rVV10 predicts that CdI2-type vanadium(II) iodide (-3% uniaxial deformation along [1-100]) has a volume of 31.9 Å³ per atom. rVV10 predicts that phosphonium bromide in P4/nmm, #129 has a volume of 13.0 Å³ per atom. r²SCAN-L gives CuAgP in F-43m a volume of 16.4 Å³ per atom. PET-OMAD-S (machine-learned potential) gives B4 Sc1 Ti1 in P6/mmm, #191 (superlattice with a 2 + 2 repeat) a volume of 9.1 Å³ per atom. ωB97X predicts that ordered W0.5Mo0.5O3 in R3m, #160 has a volume of 14.2 Å³ per atom. PET-OMat-S (machine-learned potential) predicts that Ag1 Pd1 Sc1 in I4mm, #107 has a volume of 18.1 Å³ per atom. GAM gives Cd1 Hg4 Mg1 Te6 in P3m1, #156 (under biaxial strain of +1.5% in the (0001) plane) a volume of 39.5 Å³ per atom. DFT (LDA) gives Cd3 Se4 Sn1 in I-42m, #121 (-2% uniaxial deformation along [100]) a volume of 29.2 Å³ per atom. DFT-PBEsol predicts that LaHfNbO6 in P-31c (-0.5% biaxial strain in the (0001) plane) has a volume of 14.0 Å³ per atom. PET-MAD-S 1.6 (machine-learned potential) gives ordered Mg0.75Zn0.25Te in Pmm2, #25 a volume of 32.4 Å³ per atom. DFT-PBEsol gives Mo1 P4 Ta2 W1 in P3m1, #156 a volume of 14.8 Å³ per atom. DFT-PBEsol gives As1 Cu3 K1 P1 Rb2 in R3m, #160 a volume of 25.0 Å³ per atom.